DFT results

Al2 C1 Ti6 (Fm$\bar{3}$m, no. 225) was studied in rev-vdW-DF2, where its N(E) within ~0.4 eV of E$_{F}$ equals 1.074 states/eV per atom, its spin polarization ratio near the Fermi energy equals -4.36 % and its highest spin magnetic moment among all atomic sites equals 0.247 Bohr magnetons.

Within MGGAC, a (110)-oriented Al1 Au1 Sc1 Zn1 surface (F$\bar{4}$3m, no. 216) (4.5 Å film) is found to have a theoretical VBM–CBM gap of 0.00 eV.

A neutral interstitial H atom ($\mathrm{H_{i}}$) in Cl6 Ir1 Li1 Na2 (R3, no. 146) (40-atom cell, from the pure elements) was studied in LDA (remark: doubtful: it includes the strain energy of another functional's geometry), where its E$_{f}$ equals 0.73 eV.

Within r2SCAN, a Si-for-C substitution ($\mathrm{Si_{C}}$) in C2 Pt1 Ti3 (P6$_{3}$/mmc, no. 194) (1 in 16) is found to have a ΔE$_{sub}$ of 3.92 eV.

Within HSE06, Ca1 Cu2 O3 (Pmmn, no. 59) is found to have a theoretical VBM–CBM gap of 0.00 eV.

Within SG4, Al substituting for B in Rb2B2Se7 (P-1) (1 in 8) (remark: doubtful: it includes the strain energy of another functional's geometry) is found to have a ΔE$_{sub}$ of -1.25 eV.

A Co-for-Cr substitution ($\mathrm{Co_{Cr}}$) (4-fold site) in Cr5 Cu1 Se8 (I$\bar{4}$m2, no. 119) (1 in 10) was studied in PET-OMat-S (machine-learned potential), where its ΔE$_{sub}$ equals 0.37 eV.

When Ag (fcc, Fm-3m) is measured, the work function is 4.3 eV. a (311)-oriented fcc Ag surface (12.2 Å film) was studied in TM, where its E$_{vac}$ − E$_{F}$ equals 4.21 eV.

Within r2SCAN, a neutral Zr vacancy ($\mathrm{V_{Zr}}$) in O6 Pb1 Sc2 Zr1 (R3, no. 146) (70-atom cell) (remark: doubtful) is found to have a theoretical largest energy gap near the Fermi level of 2.224 eV.

Within r2SCAN, Al3 Ge2 Sc2 (C2/m, no. 12) is found to have a B$_{0}$ of 94 GPa.

A neutral Ti-on-Au antisite ($\mathrm{Ti_{Au}}$) in Au1 Ru2 Ti3 (P4/mmm, no. 123) (24-atom cell) was studied in LDA, where its N(E) within ~0.4 eV of E$_{F}$ equals 0.809 states/eV per atom.

a (100)-oriented Mo5 Nb1 Ta2 surface (I4/mmm, no. 139) (9.0 Å film) was studied in r2SCAN, where its E$_{vac}$ − E$_{F}$ equals 4.53 eV.